Calculations on holes in ScMo2O7F in P2/c with r²SCAN + SOC yield a highest power factor over relaxation time (300 K) of 12 ×10¹⁰ W/(m K² s), a highest power factor over relaxation time (600 K) of 29 ×10¹⁰ W/(m K² s) and a highest power factor over relaxation time (900 K) of 42 ×10¹⁰ W/(m K² s).
With r²SCAN+rVV10, we obtain for InTeI in P21/c (at 300 K) a frequency below which heat is carried (50%) of 22 cm-1 and a frequency below which heat is carried (90%) of 62 cm-1.